- HfO2 [Pca21], vacancy of O next to a vacancy of O, charge +1, spin 1/2, on the O site with 3 Hf at a mean 2.10 Å and the O site with 4 Hf at a mean 2.18 Å, about C1 symmetry, nucleus: Hf with 5 O at 2.01 to 2.20 Å, 3.92 Å from the atom with the most spin: DD-PBE0 on HSE06 geometries (remark: the electron may be partly the host's own) Voronoi atomic spin population ρ 0.156 electrons
- non-crystalline In–Ga–Zn oxide with [In]:[Ga]:[Zn] = 5:1:6, O atom (neighbours Zn at 2.02 Å (which has 4 O), In at 2.08 Å (5 O), In at 2.33 Å (4 O), In at 2.36 Å (6 O); 4.62 Å from the defect) at an O vacancy holding one H (charge 0; as H on metal; the missing O was bonded to 3 In and 1 Zn; nearest metals Zn at 1.9 Å, In at 2.5 Å, Zn at 2.6 Å, In at 2.6 Å and In at 2.8 Å): r2SCAN (remark: a learned potential made the glass; the structure isn't a minimum in HSE06; it may ionize in a larger cell; this form is never the stable one in HSE06) integrated s spin density within the atom's PAW sphere 0.008 electrons, p-orbital spin population in the atom's PAW sphere 0.033 electrons
- the gas-phase reaction GaH2(nPr) → GaH2 + nPr: a collision-limit estimate on ωB97M-V//PBE0-D3(BJ) (remark: not checked against measurements) log10(k∞,max/s⁻¹) at 200 °C -14.3, log10(k∞,max/s⁻¹) at 300 °C -8.6, log10(k∞,max/s⁻¹) at 400 °C -4.6
- SiO2 on polar Al0.25Ga0.75N surfaces, model's only N atom bonded to three Al and one Ga in the Al0.25Ga0.75N in a stack: PBEsol on HSE06 geometries (remark: atoms' shifts narrowly missed their lab check; one small model of the interface) initial-state N 1s binding-energy shift (relative to the mean line inside the Al0.25Ga0.75N) -0.24 eV
- amorphous InGaZnO4 of low density (4.75 g/cm³), O atom (bonded to 2 In and 1 Zn at 1.89 to 2.23 Å), defect-free, quenched sample 6: r2SCAN with semicore states (remark: such values missed their lab check; a learned potential made the glass) ¹⁷O C_Q 5.15 MHz
- the gas-phase reaction InH2Et → InH + C2H6: PBE0-D3(BJ) (remark: not checked against measurements) heat of reaction at 298 K (ΔH, negative if exothermic) -27.5 kJ/mol, reaction entropy at 298 K and 1 bar 110 J/(mol K)
- non-crystalline In–Ga–Zn oxide with [In]:[Ga]:[Zn] = 2:1:1, O atom (bonded to 1 In and 2 Ga; 3.49 Å from the defect) at an O vacancy (charge 0; the missing O was bonded to 1 In, 1 Ga and 1 Zn; nearest metals Ga at 1.5 Å, In at 1.9 Å, Zn at 2.5 Å, Ga at 3.4 Å and Zn at 3.5 Å): LAK on r2SCAN geometries (remark: such values missed their lab check; a learned potential made the glass) ¹⁷O C_Q 4.72 MHz
- Ca-alloyed SrTiO3 perovskite with 3 Ca on the Sr sublattice per 8 formula units, one quasi-random supercell, stress: none, space group: Pm, pseudocubic axes: a ≤ b ≤ c: PBEsol (remark: not checked against measurements; the perovskite cell's tilts and polarity may come from its cation order) average bond angle at the anions bridging octahedra 162.4 deg, greatest deviation of any interaxial angle from 90° 0.1 deg
- OH-terminated amorphous Al2O3 (7.2 OH nm⁻²), MoO2Cl2 adsorbed on a full inhibitor layer of benzotriazole (bound by benzotriazole + OH* → C6H4N3* + H2O; 3.6 per nm²), lateral cell area: 1.11 nm²: rev-vdW-DF2//r2SCAN+rVV10 (remark: not checked against measurements; one patch of a glass that a learned potential made; the slab has a lower form) non-dissociative adsorption energy (negative if bound) -0.41 eV
- gas-phase reaction WO2F2 + NH3 → WO2F(NH2) + HF: ωB97M(2)//PBE0-D3(BJ) (remark: not checked against measurements) heat of reaction at 298 K (ΔH, negative if exothermic) 31.5 kJ/mol
- reaction Rh(CH2CHCH2)(CO)2* + O* → Rh(CO)2* + CH2CHCH2O* on the Rh(111) surface: rev-vdW-DF2 (remark: this method puts whole depositions too far uphill) surface reaction energy ΔE, each adsorbate in its own cell 0.55 eV
- the Σ9 (114)[1-10] symmetric tilt grain boundary in bcc Nb: RPBE (remark: not checked against measurements; a lower structure may exist) work of separation per unit area 3.29 J/m2
- elementary step CH3C(O)NCH* + * → CH3C(O)NC* + H* on Ir(111): harmonic transition-state theory on r2SCAN+rVV10//rev-vdW-DF2 (remark: the same calculation in rev-vdW-DF2 missed its lab check on barriers; no saddle, as the path falls straight to the products) log10 kf(200 °C) in s⁻¹ 7.5, log10 kf(300 °C) in s⁻¹ 8.4, log10 kf(400 °C) in s⁻¹ 9.1, log10 of the site-normalized backward rate constant in s⁻¹ at unit coverages, 300 °C 4.4
- gas-phase reaction e + FeH → Fe⁺ + H + 2e: r2SCAN-D4//ωB97X-D3(BJ) (remark: not checked against measurements; a ground state's spin is unsure) 0 K thermochemical threshold energy 10.04 eV
- bond-breaking step H2O* → OH* + H* on fluorine-precovered molybdenum (110), 10.7 F nm⁻², simulation cell of 1.12 nm² in the surface plane: harmonic transition-state theory on rev-vdW-DF2 (remark: this method missed its lab check on clean surfaces' barriers; the layer has a lower arrangement that the search missed; the barrier may be too high, as the path starts above the reactants' lowest state; any barrier to entering the layer is left out) common logarithm of the reaction probability per surface collision from the gas phase at 300 °C, layer blocking not included -1.8
- Cu(111) with one Cu atom 4.1 Å below the surface replaced by Ta: rev-vdW-DF2 (remark: this method missed its lab check on pure metals) Ta_Cu defect formation energy with chemical potentials from solid Ta and solid Cu 1.20 eV
- amorphous SiO2 with a surface OH density of 4.1 nm⁻², Zr atom (in Cl2Zr; bonded to 2 Cl, and to 2 O of the surface) of the adsorbed product of the step O-H* + O-ZrCl3* → (O)2ZrCl2* + HCl (earlier: ZrCl4 binds at O-H and loses Cl as HCl), adsorbate coverage of 0.69 per nm²: r2SCAN ΔSCF on r2SCAN+rVV10 geometries (remark: its lab check passed, but had no case like this; one small patch, and a learned potential made the glass; the surface is metastable, as it has a lower form; its calibration, in a metal, may not carry over; the product may have lower forms; less sure for a transition metal in a compound) Zr 3d5/2 core ionization energy (relative to the vacuum level of the surface with no adsorbate, calibrated using one experimental peak) 188.57 eV
- gas-phase reaction SnI4 + NH3 → SnI3(NH2) + HI: ωB97M(2)//PBE0-D3(BJ) (remark: not checked against measurements) heat of reaction at 298 K (ΔH, negative if exothermic) 101.6 kJ/mol
- the gas-phase ligand exchange MoOCl4 + Al(CH3)3 → MoO(CH3)Cl3 + Al(CH3)2Cl: ωB97M-V//ωB97X-D3(BJ) (remark: not checked against measurements) relative enthalpy ΔH of the singlet TS in step 2 of 2 at 298 K (separated reactants as zero) -42.9 kJ/mol
- Mg3Pt [P63/mmc], r²SCAN geometry: PBEsol + Boltzmann transport with a constant mean free path (remark: the same calculation in r2SCAN missed its lab check; a component's sign depends on the scattering that is assumed) weak-field ordinary Hall coefficient at 295 K with the magnetic field along the a axis -0.381 ×10⁻¹⁰ m³/C, ordinary weak-field Hall coefficient at 295 K with the field along the c axis (negative for electron-like carriers) 1.07 ×10⁻¹⁰ m³/C, 295 K ordinary Hall coeff. (low field, avg. over directions, − for electrons, + for holes) 0.105 ×10⁻¹⁰ m³/C
- gas-phase reaction SiF3Br → SiF3 + Br: a collision-limit estimate on ωB97M-V//PBE0-D3(BJ) (remark: not checked against measurements) log10(k∞,max/s⁻¹) at 200 °C -28.5, log10(k∞,max/s⁻¹) at 300 °C -20.6, log10(k∞,max/s⁻¹) at 400 °C -15.0
- Si0.5Ge0.5(100)-(2×1), with one H on each dimer atom, O atom (in C5H3F6O2; bonded to C, and to Si of the surface; accepting an H bond from O) of reacted hexafluoroacetylacetone (enol) (turned into C5H3F6O2 (with H from the slab, on Si)), coverage 0.82 per nm²: r2SCAN ΔSCF on r2SCAN+rVV10 geometries (remark: not checked against measurements; one random arrangement of the alloy; other products may be lower) core-level O 1s binding-energy shift (relative to O bonded to C in gaseous Hhfac) -1.88 eV, initial-state part of the O 1s shift (relative to O bonded to C in gaseous Hhfac) -0.25 eV, final-state (screening) part of the O 1s shift (relative to O bonded to C in gaseous Hhfac) -1.63 eV
- gaseous WCp2, name: bis(cyclopentadienyl)tungsten: ωB97M-V//ωB97X-D3(BJ) (remark: not checked against measurements) ionisation energy (vertical) 5.81 eV, adiabatic ionization potential 5.73 eV, electron affinity (vertical) 0.26 eV, electron affinity E(optimized neutral) − E(optimized anion) 0.35 eV, first VDE of the corresponding monoanion 0.28 eV
- sphalerite zinc selenide, P_Zn: r2SCAN P local moment for q = 0 (PAW sphere) 0.33 Bohr magnetons
- wurtzite Al0.75Sc0.25N doped with Hf (6.25% of cation sites), charge-compensated by cation vacancies (2.08% of cation sites), (0001) growth plane, -1% biaxial strain, disorder represented by a single quasi-random Al32Sc12Hf3N48 supercell: r2SCAN+rVV10 effective coordination number around Al 4.0, average bond distance of Al to its bonded neighbors 1.894 angstrom, effective coordination number around Sc 4.0, average bond distance of Sc to its bonded neighbors 2.074 angstrom, effective coordination number around Hf 4.4, average bond distance of Hf to its bonded neighbors 2.080 angstrom
- free-standing single layer of 1T-ZrSe2 with one adsorbed antimony atom: r2SCAN+rVV10 (remark: not checked against measurements) E_form of the neutral state, Sb-rich limit (μ_Sb = bulk Sb) 1.91 eV
- non-crystalline In–Ga–Zn oxide with [In]:[Ga]:[Zn] = 10:1:1, In atom (bonded to 6 O; 2.59 Å from the defect) at an O vacancy holding one H (charge +1; as H on metal; the missing O was bonded to 4 In; nearest metals In at 2.1 Å, In at 2.2 Å, In at 2.3 Å, In at 2.6 Å and In at 3.5 Å): r2SCAN (remark: such values missed their lab check, which had only other elements; a learned potential made the glass) ¹¹⁵In quadrupolar coupling constant C_Q 233 MHz, EFG asymmetry parameter η 0.72
- Si substituting for Co at the Σ5 (310)[001] symmetric tilt grain boundary in fluorite CoSi2, GB solute coverage = 1.12 atoms nm⁻²: PBEsol (remark: not checked against measurements; a lower structure may exist) lowest segregation energy relative to the same kind of site in bulk CoSi2 (negative if bound) -1.22 eV
- neutral Sb atom interacting with a neutral Os atom in vacuum, lowest electronic state found, classical scattering, repulsive part of the potential, vs. center-of-mass energy: scalar-relativistic ωB97M-V (remark: not checked against measurements) momentum transfer cross-section σmt at a collision energy of 100 eV 5.68 Å², momentum transfer cross-section σmt at a collision energy of 300 eV 3.72 Å², momentum transfer cross-section σmt at a collision energy of 1000 eV 2.14 Å², momentum transfer cross-section σmt at a collision energy of 3000 eV 1.21 Å²
- Al3Ni [Pnma], Al_i: r2SCAN (remark: not checked against measurements; its lowest form is Al on Ni's site plus Ni interstitial) pressure derivative of the migration enthalpy, ∂Hm/∂p, for hops along b 0.2 Å3, effective attempt frequency ν* from the Vineyard formula, b direction 8.6 THz, magnitude of the imaginary frequency at the saddle point along b 1.6 THz
- Si-C bond-breaking step in wet etching of low-k OSG (modeled by the Si(CH3)3-CH3 cluster) by aqueous F⁻, extra explicit H2O: 3, etchant: 1 mol/L, pathway: direct, no adduct: DLPNO-CCSD(T)/CBS//B3LYP-D4 plus ωB97M-V/SMD solvation (remark: this method missed its lab check) complexation free energy at 25 °C (reactant complex minus separated reactants) 30.9 kJ/mol, Gibbs energy of the transition state relative to the separated reactants (Si-F forms, Si-C breaks and 2 H transfers, 25 °C) 201.9 kJ/mol, ΔGPC relative to isolated reactants (T = 25 °C) -3.0 kJ/mol
- reaction NiCl2* + SiH3* → NiCl* + SiH3Cl* on Ni-terminated δ-Ni2Si(100) (axes b < a < c): harmonic transition-state theory on r2SCAN+rVV10//rev-vdW-DF2 (remark: the same calculation in rev-vdW-DF2 missed its lab check on barriers; further bonds break past the saddle) log10 of the site-normalized forward rate constant in s⁻¹ at unit coverages, 200 °C -0.3, log10 of the site-normalized forward rate constant in s⁻¹ at unit coverages, 300 °C 2.0, log10 of the site-normalized forward rate constant in s⁻¹ at unit coverages, 400 °C 3.7, log10 of the site-normalized backward rate constant in s⁻¹ at unit coverages, 300 °C 5.9